Computed values

CaMgHf2O6 [Imm2] by PBEsol => total (electronic + ionic) dielectric constant 30.4
Cd2MgZn3Se6 [P1] by PBEsol (remark: doubtful) => total (electronic + ionic) dielectric constant 10.1
LaAgO3 [Ama2] by r2SCAN => total (electronic + ionic) dielectric constant 14.3
La4S2TeSeH4 [C2/m], (010)-plane biaxial strain: -0.75% by PBEsol => total (electronic + ionic) dielectric constant 15.0
Ag2MgHgF6 [R-3] by r2SCAN => total (electronic + ionic) dielectric constant 16.1
ordered Mg0.5Zn0.5Se [I-42d] by PBEsol => total (electronic + ionic) dielectric constant 8.6
Sr2La2Ag2SeS5 [Cm] by PBEsol (remark: doubtful) => total (electronic + ionic) dielectric constant 16.6
Li2BaSnO4 [I-42m], on the lattice of Li2BaGeO4 by PBEsol => total (electronic + ionic) dielectric constant 9.4